Simulation summary

At the PBEsol level, a film, in (110) orientation, of Sc2PdCu2 (~12 Å thick, indexed on the ordered crystal's axes) shows a calculated electronic band gap of 0.0 eV. According to HSEsol, the (1 1 0) ZnGa4Al5 surface (P2/m) (slab thickness = 6.1 Å) has a calculated electronic band gap of 0.0 eV. According to PBEsol, the (0 1 0) Ti4Mo surface (P21/m) (slab thickness = 6.5 Å) has a calculated electronic band gap of 0.0 eV. According to optPBE-vdW, the (0 0 1) FeCoNi surface (Pnma) (slab thickness = 14.9 Å) has a calculated electronic band gap of 0.0 eV. At the WC level, ScGe (P21/m) shows a calculated electronic band gap of 0.0 eV. According to WC, Pd2CuSn (Fm-3m) has a calculated electronic band gap of 0.0 eV. At the r2SCAN level, BaRhCu2 (R3m) shows a calculated electronic band gap of 0.0 eV. According to HISS, the (11-20) YHfPt4Ga2 surface (P-6m2) (slab thickness = 6.4 Å) has a calculated electronic band gap of 0.0 eV. At the HSE06 level, LiSeAsS (Cm) shows a calculated electronic band gap of 0.7 eV. According to BEEF-vdW, NiAlO4 (Pmmm) has a calculated electronic band gap of 0.0 eV. At the HSE06+D3 level, a nanosheet of HgTeSe2 (C2/m) (thickness of 3 layers) shows a calculated electronic band gap of 1.2 eV. At the LDA level, Ir2Ni (I4/mmm) shows a calculated electronic band gap of 0.0 eV. According to HSE06, the (1 0 0) La2Pd4P3 surface (I-4m2) (slab thickness = 4.2 Å) has a calculated electronic band gap of 0.0 eV. At the r²SCAN+rVV10 level, the (11-20) SrNiAl2 surface (R3m) (slab thickness = 8.4 Å) shows a calculated electronic band gap of 0.0 eV. According to PBEsol, the (0 1 0) Sr8RhAu2 surface (C2/m) (slab thickness = 9.6 Å) has a calculated electronic band gap of 0.0 eV. At the WC level, Nb2TaV2Al (C2/m) shows a calculated electronic band gap of 0.0 eV. According to r2SCAN, the (1 0 0) ZrIn2Al surface (I4/mmm) (slab thickness = 10.3 Å) has a calculated electronic band gap of 0.0 eV. According to r2SCAN, Ti4Mo5 (I4/mmm) has a calculated electronic band gap of 0.0 eV. At the HSE06 level, the (0 1 0) Sr5Ca2 surface (C2/m) (slab thickness = 8.7 Å) shows a calculated electronic band gap of 0.0 eV. At the HSE06 level, the (1 1 0) K2GeF6 surface (Fm-3m) (slab thickness = 5.8 Å) shows a calculated electronic band gap of 8.6 eV. At the HSE06 level, the (11-20) surface of LaNbSi3 (P63/mmc) (12.4 Å film) shows a calculated electronic band gap of 0.0 eV. At the HSEsol level, the (0 0 1) Zr8Au surface (I4/mmm) (slab thickness = 8.4 Å) shows a calculated electronic band gap of 0.0 eV. At the LDA level, the (10-10) Mg3La3Pt2Pd surface (P-62m) (slab thickness = 19.8 Å) shows a calculated electronic band gap of 0.0 eV. At the HSE06 level, the (0 1 0) KGeF2Cl surface (P21/m) (slab thickness = 5.9 Å) shows a calculated electronic band gap of 5.1 eV.